Calculated properties

gas-phase reaction MoOF4 + Si(NH2)4 → Mo(NHSi(NH2)3)(OH)F4, second reactant: a molecular model of an amino group; surface modeled: silicon nitride by r2SCAN-D4//ωB97X-D3(BJ) (remark: not checked against measurements; another of the model's groups binds in the highest saddle, which may lie too low; part of the path wasn't followed, so the barrier may be higher) -> activation enthalpy at 298 K relative to the separated reactants on the singlet surface 62.7 kJ/mol
the gas-phase reaction HfI4 + SiF(OSiH3)3 → HfFI3 + SiI(OSiH3)3, second reactant: a molecular model of a fluoride; surface modeled: silica by ωB97M-V//ωB97X-D3(BJ) (remark: not checked against measurements; another of the model's groups binds in the highest saddle, which may lie too low) -> activation enthalpy at 298 K relative to the separated reactants on the singlet surface 40.6 kJ/mol
gas-phase reaction In(OEt) → InH + MeCHO by r2SCAN-D4//ωB97M-V (remark: not checked against measurements; the saddle lies below the separated products) -> enthalpy of activation, ΔH‡, at T = 298 K for one step 120.4 kJ/mol
abstraction Si$_{2}$H$_{6}$(g) + H(g) → SiH$_{3}$SiH$_{2}$(g) + H$_{2}$(g) by PW6B95-D3(BJ)//ωB97X-D3(BJ) (remark: the same calculation in ωB97M-V missed its lab check on activation energies) -> enthalpy barrier at 298 K with respect to the free reactants on the doublet potential energy surface 3.1 kJ/mol